Computed values

According to r2SCAN+SOC, the (110) surface plane of Mg3 Pd2 Pt1 (space group P4/mmm) (thickness t = 12.7 Å) has a mean density of states in a window of roughly ±0.2 eV centred on E_F of 0.403 states/eV per atom. At the TASK level, the (100) surface of La3CoBi (space group I4/mcm) (14.9 Å film) shows a mean density of states in a window of roughly ±0.2 eV centred on E_F of 0.552 states/eV per atom. At the DFT-PBEsol level, Fe1 Hg1 O1 (space group C2/m) shows a mean density of states in a window of roughly ±0.2 eV centred on E_F of 0.605 states/eV per atom, a spin polarisation in the vicinity of the Fermi level of -40.00 % and a maximum local spin moment of 2.493 μB. At the PBEsol+SOC level, the (001) surface plane of Co1 Ni5 (space group P2/m) (thickness t = 6.0 Å) shows a mean density of states in a window of roughly ±0.2 eV centred on E_F of 1.512 states/eV per atom, a maximum local spin moment of 1.772 μB and a maximum magnitude of the site-projected orbital moment of 0.062 μB.